Calculated properties

Calculations on O vacancy with added H near the amorphous SiO$_{2}$/amorphous InGaZnO$_{4}$ interface (model 2) (0.5 Å into the a-InGaZnO$_{4}$ from interface 2) with DFT-HSE06 (remark: one site in one model; the defect moves or rebonds away from this site; a lower structure may be missing; not checked against measurements) yield a binding energy (positive if bound) relative to interstitial H 5.0 Å into the amorphous SiO$_{2}$, Fermi level at the CBM of amorphous InGaZnO$_{4}$ of 0.45 eV.